formula; space group; theory; remark; result
SrCaCrNbO6; Pc; r2SCAN+U and HSE06; signs depend on the cell's orientation; "piezoelectric coefficient e31 -0.05 C m⁻²; piezoelectric coefficient e32 0.01 C m⁻²; piezoelectric coefficient e33 0.02 C m⁻²; piezoelectric coefficient e35 -0.01 C m⁻²"
MgRbBO3; P213; r²SCAN; signs depend on the cell's orientation; piezoelectric coefficient e14 -0.01 C m⁻²
ordered MoSe1.5S0.5; P-6m2; r2SCAN+rVV10 and r2SCAN; signs depend on the cell's orientation; piezoelectric coefficient e22 0.00 C m⁻²
Ag2SrGeSeS3; P1; r²SCAN; signs depend on the cell's orientation; "piezoelectric coefficient e21 0.05 C m⁻²; piezoelectric coefficient e22 -0.10 C m⁻²; piezoelectric coefficient e23 0.20 C m⁻²; piezoelectric coefficient e24 -0.06 C m⁻²; piezoelectric coefficient e25 -0.03 C m⁻²; piezoelectric coefficient e26 0.01 C m⁻²"
La4SrSi3O13; P63; r²SCAN; signs depend on the cell's orientation; "piezoelectric coefficient e14 -0.04 C m⁻²; piezoelectric coefficient e15 0.08 C m⁻²; piezoelectric coefficient e31 0.19 C m⁻²; piezoelectric coefficient e33 0.05 C m⁻²"
KSb4F13; I-4; r²SCAN; signs depend on the cell's orientation; "piezoelectric coefficient e14 -0.15 C m⁻²; piezoelectric coefficient e15 -0.29 C m⁻²; piezoelectric coefficient e31 -0.29 C m⁻²; piezoelectric coefficient e36 0.23 C m⁻²"
BaGeTeO6; P-6c2; r²SCAN; signs depend on the cell's orientation; piezoelectric coefficient e22 -0.09 C m⁻²
HfGeTe4; Cmc21; r2SCAN+rVV10 and r2SCAN; signs depend on the cell's orientation; "piezoelectric coefficient e15 0.12 C m⁻²; piezoelectric coefficient e24 0.27 C m⁻²; piezoelectric coefficient e31 -0.09 C m⁻²; piezoelectric coefficient e32 0.25 C m⁻²; piezoelectric coefficient e33 0.23 C m⁻²"
SrB4S7; Pmn21; r²SCAN; signs depend on the cell's orientation; "piezoelectric coefficient e15 0.05 C m⁻²; piezoelectric coefficient e24 0.02 C m⁻²; piezoelectric coefficient e31 -0.01 C m⁻²; piezoelectric coefficient e32 -0.02 C m⁻²; piezoelectric coefficient e33 0.19 C m⁻²"
CuMnInTe3; Cm; r2SCAN+rVV10 and PBEsol+U; signs depend on the cell's orientation; "piezoelectric coefficient e11 -0.03 C m⁻²; piezoelectric coefficient e12 -0.03 C m⁻²; piezoelectric coefficient e13 0.01 C m⁻²; piezoelectric coefficient e15 0.04 C m⁻²; piezoelectric coefficient e24 0.01 C m⁻²; piezoelectric coefficient e26 -0.02 C m⁻²"
ScAs3O9; Cc; r²SCAN; signs depend on the cell's orientation; "piezoelectric coefficient e31 0.03 C m⁻²; piezoelectric coefficient e32 -0.12 C m⁻²; piezoelectric coefficient e33 0.06 C m⁻²; piezoelectric coefficient e35 0.08 C m⁻²"
Sc5Cu5O13; P1; PBEsol+U; signs depend on the cell's orientation; "piezoelectric coefficient e31 0.24 C m⁻²; piezoelectric coefficient e32 1.14 C m⁻²; piezoelectric coefficient e33 1.04 C m⁻²; piezoelectric coefficient e34 -0.78 C m⁻²; piezoelectric coefficient e35 0.49 C m⁻²; piezoelectric coefficient e36 0.06 C m⁻²"
FeAsP; Pmn21; r²SCAN; signs depend on the cell's orientation; "piezoelectric coefficient e15 -0.19 C m⁻²; piezoelectric coefficient e24 -0.02 C m⁻²; piezoelectric coefficient e31 -0.16 C m⁻²; piezoelectric coefficient e32 -0.11 C m⁻²; piezoelectric coefficient e33 -0.04 C m⁻²"
BaSn2O3; C2; r²SCAN; signs depend on the cell's orientation; "piezoelectric coefficient e14 -0.11 C m⁻²; piezoelectric coefficient e16 0.35 C m⁻²; piezoelectric coefficient e21 0.27 C m⁻²; piezoelectric coefficient e22 0.23 C m⁻²; piezoelectric coefficient e23 0.05 C m⁻²; piezoelectric coefficient e25 -0.27 C m⁻²"
S4I2O15; P1; r2SCAN+rVV10 and r2SCAN; signs depend on the cell's orientation; "piezoelectric coefficient e21 0.05 C m⁻²; piezoelectric coefficient e22 0.02 C m⁻²; piezoelectric coefficient e23 -0.03 C m⁻²; piezoelectric coefficient e24 0.04 C m⁻²; piezoelectric coefficient e25 -0.07 C m⁻²; piezoelectric coefficient e26 -0.07 C m⁻²"
MgNa2GeO4; Pc; r²SCAN; signs depend on the cell's orientation; "piezoelectric coefficient e31 0.02 C m⁻²; piezoelectric coefficient e32 -0.04 C m⁻²; piezoelectric coefficient e33 0.01 C m⁻²; piezoelectric coefficient e35 0.31 C m⁻²"
Na3B3O8H4; Cc; r²SCAN; signs depend on the cell's orientation; "piezoelectric coefficient e31 -0.21 C m⁻²; piezoelectric coefficient e32 0.46 C m⁻²; piezoelectric coefficient e33 -0.16 C m⁻²; piezoelectric coefficient e35 -0.11 C m⁻²"
VAlSr2O5; Ima2; r2SCAN+U and HSE06; signs depend on the cell's orientation; "piezoelectric coefficient e15 -0.40 C m⁻²; piezoelectric coefficient e24 -0.18 C m⁻²; piezoelectric coefficient e31 -0.53 C m⁻²; piezoelectric coefficient e32 -0.31 C m⁻²; piezoelectric coefficient e33 0.20 C m⁻²"
SnAuLa3S7; P63; r²SCAN; signs depend on the cell's orientation; "piezoelectric coefficient e14 0.07 C m⁻²; piezoelectric coefficient e15 0.15 C m⁻²; piezoelectric coefficient e31 0.37 C m⁻²; piezoelectric coefficient e33 -0.97 C m⁻²"
GeO2N; Pm; r2SCAN+rVV10 and r2SCAN; signs depend on the cell's orientation; "piezoelectric coefficient e11 -0.40 C m⁻²; piezoelectric coefficient e12 0.10 C m⁻²; piezoelectric coefficient e13 0.05 C m⁻²; piezoelectric coefficient e15 0.02 C m⁻²; piezoelectric coefficient e24 0.00 C m⁻²; piezoelectric coefficient e26 0.08 C m⁻²"
Ba3B6O11F2; P21; r²SCAN; signs depend on the cell's orientation; "piezoelectric coefficient e34 -0.18 C m⁻²; piezoelectric coefficient e36 -0.03 C m⁻²"
WSrN3; P1; r²SCAN; signs depend on the cell's orientation; "piezoelectric coefficient e11 -0.92 C m⁻²; piezoelectric coefficient e12 0.23 C m⁻²; piezoelectric coefficient e13 0.04 C m⁻²; piezoelectric coefficient e14 0.17 C m⁻²; piezoelectric coefficient e15 0.49 C m⁻²; piezoelectric coefficient e16 -0.76 C m⁻²"
Ga2Se2S; Cc; r²SCAN; signs depend on the cell's orientation; "piezoelectric coefficient e11 0.17 C m⁻²; piezoelectric coefficient e12 0.12 C m⁻²; piezoelectric coefficient e13 -0.14 C m⁻²; piezoelectric coefficient e15 0.07 C m⁻²; piezoelectric coefficient e24 0.11 C m⁻²; piezoelectric coefficient e26 0.00 C m⁻²"
Ge7F16; Cc; r2SCAN+rVV10 and r2SCAN; signs depend on the cell's orientation; "piezoelectric coefficient e31 0.97 C m⁻²; piezoelectric coefficient e32 0.43 C m⁻²; piezoelectric coefficient e33 1.22 C m⁻²; piezoelectric coefficient e35 -1.08 C m⁻²"
ordered Cd0.75Zn0.25S; P-43m; r²SCAN; signs depend on the cell's orientation; piezoelectric coefficient e14 0.27 C m⁻²
AuGeP; C2; r²SCAN; signs depend on the cell's orientation; "piezoelectric coefficient e34 0.15 C m⁻²; piezoelectric coefficient e36 -0.13 C m⁻²"
ZnAs2; I4122; r²SCAN; signs depend on the cell's orientation; piezoelectric coefficient e14 -0.33 C m⁻²
Ba4Si2Te5Se3; P1; r2SCAN+rVV10 and r2SCAN; signs depend on the cell's orientation; "piezoelectric coefficient e21 -0.02 C m⁻²; piezoelectric coefficient e22 0.00 C m⁻²; piezoelectric coefficient e23 0.01 C m⁻²; piezoelectric coefficient e24 -0.03 C m⁻²; piezoelectric coefficient e25 -0.02 C m⁻²; piezoelectric coefficient e26 0.00 C m⁻²"
ordered Cd0.6Zn0.4Te0.2Se0.8; Imm2; r2SCAN+rVV10 and r2SCAN; signs depend on the cell's orientation; "piezoelectric coefficient e15 0.13 C m⁻²; piezoelectric coefficient e24 -0.15 C m⁻²; piezoelectric coefficient e31 0.11 C m⁻²; piezoelectric coefficient e32 -0.09 C m⁻²; piezoelectric coefficient e33 0.03 C m⁻²"
GaSbO4; I41md; r²SCAN; signs depend on the cell's orientation; "piezoelectric coefficient e15 -0.01 C m⁻²; piezoelectric coefficient e31 0.03 C m⁻²; piezoelectric coefficient e33 0.11 C m⁻²"
Bi10Ca2O17; P1; r2SCAN+rVV10 and r2SCAN; signs depend on the cell's orientation; "piezoelectric coefficient e11 1.04 C m⁻²; piezoelectric coefficient e12 0.65 C m⁻²; piezoelectric coefficient e13 0.05 C m⁻²; piezoelectric coefficient e14 -0.11 C m⁻²; piezoelectric coefficient e15 -0.04 C m⁻²; piezoelectric coefficient e16 0.53 C m⁻²"
VZr15O32; P1; r2SCAN+U and HSE06; signs depend on the cell's orientation; "piezoelectric coefficient e21 -0.09 C m⁻²; piezoelectric coefficient e22 -0.24 C m⁻²; piezoelectric coefficient e23 -0.21 C m⁻²; piezoelectric coefficient e24 -0.10 C m⁻²; piezoelectric coefficient e25 -0.17 C m⁻²; piezoelectric coefficient e26 0.01 C m⁻²"